Compound; Space group; System; Functional; Remark; Result; lab value
Ba2LaTaO6; #12; (001) plane strained biaxially by -3%; r2SCAN+D3(BJ); -; static dielectric constant ε0 29.1; unstrained Ba(La0.5Ta0.5)O3 (alloy): static permittivity 27.1 (ceramic, at 8.7 GHz)
TiNiSi4; R-3m; -; MS0; -; E_form -0.18 eV/atom; -
ordered AlP0.2Sb0.8; #82; (001) plane strained biaxially by -1.2%; DFT-PBEsol; -; calculated VBM–CBM gap 1.01 eV; -
Sc2SiGeO7; #8; -; G0W0+BSE; -; "lowest direct exciton binding energy 1.106 eV; optical gap (lowest bright exciton) 6.648 eV; n(589 nm) with excitonic effects 1.855"; -
MgV2F6; #12; -; rVV10; not the ground state; conduction-band effective mass 0.61 mₑ; -
Y6Zn3Al2Ga; #71; -; DFT-r2SCAN; -; "density 5.144 g/cm³; average nearest-neighbor distance ⟨dNN⟩ 3.074 Å; lattice parameter along the a axis 5.053 Å; unit-cell parameter b 7.175 Å; unit-cell parameter c 15.19 Å; mean separation ⟨d⟩ between aluminum and its 8 closest neighbors 3.111 Å"; -
MgSe2; #12; -; DFT-HSE06; doubtful: it relaxed to a cell whose proportions differ from the given one's by over 8%; cell volume per atom 24.7 A^3/atom; -
Ba2H3Br; #164; -; AM05; -; "minimum optical phonon frequency ω_min at the Γ point (imaginary modes negative) 67.75 cm^-1; direction-averaged optical dielectric constant 4.463; long-wavelength refractive index n∞ averaged over polarisation directions 2.113; birefringence n∥ − n⊥ relative to the optic axis -0.133"; -
Rb2LaScS4; P-3m1; -; optB86b-vdW; -; cell volume per atom 27.0 A^3/atom; -
Al5N2AsSb2; #8; -; PET-MAD-S 1.6 (machine-learned potential); -; cell volume per atom 18.5 A^3/atom; -
Hf2NbSe6; R-3; -; r2SCAN+D3(BJ); -; electronic DOS in a window of about ±0.4 eV centered on the Fermi energy 0.457 states/eV per atom; -
PtPdIn; C2/m; -; DFT-HSE06; -; minimum optical phonon frequency ω_min at the Γ point (imaginary modes negative) 71.20 cm^-1; -